Mg5CdS6 [C2/m, monoclinic], (0 1 0) facet, film thickness 5.5 Å by HSE12 -> ionization potential 5.1 eV
Ge8SeS3Te4, sheet by rMS-RPBEl (remark: doubtful) -> ionization potential 4.1 eV
SrHI [P4/nmm, tetragonal], ultrathin sheet, layer count 1 by HISS -> ionization potential 7.6 eV
AlP3 [R-3m, rhombohedral], (11-20) facet, film thickness 10.6 Å by LDA -> ionization potential 5.1 eV